Formula & Symmetry & System & Theory & Remark & Result & experiment \\
\hline
TlHSe & #6 & in the unit cell of CsHSe & PBE0 & - & computed direct band gap 2.859 eV & - \\
AgRb$_5$O$_2$Te & #123 & - & LAK & doubtful: it includes the strain energy of another functional's geometry & formation enthalpy -1.16 eV atom⁻¹ & - \\
AuPS2 & Pm & - & BEEF-vdW & - & softest optical mode frequency at q = 0 (negative if unstable) 98.72 cm^-1 & - \\
GaNi$_2$Si & #123 & - & r2SCAN meta-GGA & - & ρ(300 K) 11.4 μΩ cm & - \\
ZnS & #186 & - & r2SCAN meta-GGA & - & computed bandgap energy 2.71 eV & ZnS (phase not stated): band gap = 3.66 eV (direct, bulk) \\
Cs5F4Cl & C2/m & - & AM05 & - & formation enthalpy -2.70 eV atom⁻¹ & - \\
W3V & Cmmm & - & SevenNet-l3i5 (machine-learned potential) & without LO-TO splitting & maximum zone-center phonon frequency (no LO-TO splitting) 268 cm^-1 & - \\
CdZn$_2$MgTe$_4$ & #6 & - & DFT (PBEsol) & - & hole effective mass m$_h$* harmonically averaged over directions 0.238 m₀; Hill-averaged shear modulus G$_H$ 17.24 GPa; Young's modulus (Voigt–Reuss–Hill average) 45.70 GPa; Poisson's ratio from the Hill-averaged bulk and shear moduli 0.326; longitudinal sound velocity v$_l$ (polycrystalline) 3.561 km s⁻¹ & - \\
NiIrWMo & #69 & - & DFT (PBEsol) & - & longitudinal sound velocity v$_l$ (polycrystalline) 5.619 km s⁻¹; polycrystalline shear wave velocity 3.006 km s⁻¹; Debye temperature from elastic constants 416.6 K & - \\
In$_5$NP$_2$As$_2$ & #160 & at 3 GPa & HSE06 hybrid DFT & - & computed bandgap energy 0.00 eV & - \\
CdAsS$_2$Br & #12 & - & HSE06 hybrid DFT & - & computed bandgap energy 1.75 eV & - \\
SnTi$_2$N & #194 & - & r2SCAN+SOC & - & formation enthalpy -1.17 eV atom⁻¹ & - \\